WC gives Sb substituting for Se in Ag3AuSe2 (I4132) (1 in 8) (remark: doubtful: it includes the strain energy of another functional's geometry) a substitution energy of 0.7 eV.
DFT-LDA predicts that a (001) film of Ni4Au2Sn7 (about 8 Å thick (on the ordered crystal's own axes)) has a theoretical band gap of 0.0 eV.